First-principles data

| compound | space group | system | theory | remark | surface formation energy [J m⁻²] | experimental value |
|---|---|---|---|---|---|---|
| Ta-Co-Ga compound Ta<sub>2</sub>Co<sub>3</sub>Ga | P6<sub>3</sub>/mmc, #194 | (20-23) face | DFT-r2SCAN | - | 2.72 | - |
| LiAlB8 | Pmn21 | (101) surface | DFT-r2SCAN | - | 2.26 | - |
| actinium magnesium zirconium telluride (Ac<sub>2</sub>MgZrTe<sub>6</sub>) | P2<sub>1</sub>/c, #14 | (1 0 -1) face | r2SCAN+rVV10 | may be polar | 0.67 | - |
| ThB<sub>4</sub>O<sub>8</sub> | C2/c, #15 | (1 0 0) face | DFT-r2SCAN | - | 1.09 | - |
| scandium nickel boride (Sc<sub>3</sub>Ni<sub>7</sub>B<sub>2</sub>) | Cmmm, #65 | (1 5 1) face, without spin polarization | DFT-r2SCAN | - | 1.86 | - |
| ordered Mg<sub>0.2</sub>Cd<sub>0.2</sub>Zn<sub>0.6</sub>O | Pna2<sub>1</sub>, #33 | (1 0 0) face | DFT-r2SCAN | - | 1.08 | - |
| GaAl2GeSiAs3 | R3m | (10-17) surface | DFT-r2SCAN | may be polar | 1.09 | - |
| Hf3Cu4Sn4 | Cm | (001) surface | DFT-r2SCAN | - | 1.29 | - |
| Sr<sub>11</sub>P<sub>6</sub>O<sub>2</sub> | P-4m2, #115 | (1 0 0) face | DFT-r2SCAN | may be polar | 0.75 | - |
| CaO | P63/mmc | (10-10) surface | DFT-r2SCAN | - | 1.09 | CaO (Fm-3m): mean surface energy 1.31 J/m² (298 K, surface enthalpy) |
| titanium tantalum iridium oxide (Ti<sub>3</sub>Ta<sub>2</sub>Ir<sub>3</sub>O) | P6<sub>3</sub>/mcm, #193 | (10-11) face | DFT-PBEsol | - | 2.46 | - |
| TlTi<sub>2</sub>CO<sub>2</sub> | P6<sub>3</sub>/mmc, #194 | (0001) face | DFT-r2SCAN | - | 0.14 | - |
| Sr<sub>2</sub>Ca<sub>2</sub>GeTe<sub>2</sub> | Fdd2, #43 | (0 0 1) face | r2SCAN+rVV10 | - | 0.69 | - |
| silver copper tantalum telluride (AgCu<sub>2</sub>TaTe<sub>4</sub>) | P-42m, #111 | (0 0 1) face | r2SCAN+rVV10 | - | 0.48 | - |
| Cd2GeTe4 | P-42m | (112) surface | r2SCAN+rVV10 | - | 0.46 | - |
| Ti<sub>3</sub>GeN<sub>2</sub> | P6<sub>3</sub>/mmc, #194 | (10-12) face | DFT-r2SCAN | - | 1.77 | - |